First-principles data

Sr2Pt4NiGa3 (space group No. 115); N12; density of states within about 0.4 eV of the Fermi level 0.542 states/eV per atom
NbS3-I (space group P-1), Ge substituting for S (site 4 of 6), 1 in 24; optB88-vdW (remark: doubtful: it includes the strain energy of another functional's geometry); substitution energy 2.51 eV
Hg4STe3 (space group P-4m2), Ag substituting for Hg (next to 4 Te), 1 in 16; r2SCAN (remark: doubtful: the moment doesn't fit the electron count, so bands are partly filled on this k-mesh); net spin moment of the cell 0.511 μB; largest spin moment on one atom 0.065 μB
ZrAuGa2 (space group No. 123), neutral vacancy on the Ga sublattice, 32-atom simulation cell; r2SCAN+SOC; density of states within about 0.4 eV of the Fermi level 0.413 states/eV per atom